First-principles data

harmonic transition-state theory on optB88-vdW//rev-vdW-DF2 predicts that CHCCCHCCHO(ads) → CHCCCHCCO(ads) + H(ads) on the Ir(100) surface (remark: the same calculation in rev-vdW-DF2 missed its lab check on barriers) has a log10(k_f/s⁻¹) at 200 °C of 7.9, a log10(k_f/s⁻¹) at 300 °C of 9.0, a log10(k_f/s⁻¹) at 400 °C of 9.7 and a log10(k_rev/s⁻¹) at 300 °C, per site at unit coverages of 6.4.
harmonic transition-state theory on r2SCAN+rVV10//rev-vdW-DF2 predicts that the elementary step AlH(CH3)2* → Al(CH3)2* + H* on the Al/Cu-terminated θ-CuAl2(101) surface (remark: the same calculation in rev-vdW-DF2 missed its lab check on barriers; it probably has a faster way to split) has a log10(k_f/s⁻¹) at 200 °C of 12.7, a log10(k_f/s⁻¹) at 300 °C of 12.9, a log10(k_f/s⁻¹) at 400 °C of 13.0, a log10(k_rev/s⁻¹) at 300 °C, per site at unit coverages of 10.6 and a log10 of the reactive sticking coefficient at 300 °C of 0.0.
harmonic transition-state theory on r2SCAN+rVV10//rev-vdW-DF2 predicts that I abstraction from adsorbed Al(CH3CH(CH2)CH3)2I, yielding Al(CH3CH(CH2)CH3)2* + I*, on the Al/Cu-terminated (001) face of η2-CuAl (axes b < c < a) (remark: the same calculation in rev-vdW-DF2 missed its lab check on barriers) has a log10(k_f/s⁻¹) at 200 °C of 9.4, a log10(k_f/s⁻¹) at 300 °C of 10.0, a log10(k_f/s⁻¹) at 400 °C of 10.4, a log10(k_rev/s⁻¹) at 300 °C, per site at unit coverages of 10.5 and a log10 of the reactive sticking coefficient at 300 °C of 0.0.
harmonic transition-state theory on rev-vdW-DF2 gives Ru(CH3CH(CH2)CH3)F4(ad) → RuF4(ad) + CH3CH(CH2)CH3(ad) on RuAl(110) (Al/Ru termination) (remark: this method missed its lab check on barriers) a log10(k_f/s⁻¹) at 200 °C of -3.9, a log10(k_f/s⁻¹) at 300 °C of -1.1, a log10(k_f/s⁻¹) at 400 °C of 0.9 and a log10(k_rev/s⁻¹) at 300 °C, per site at unit coverages of -6.0.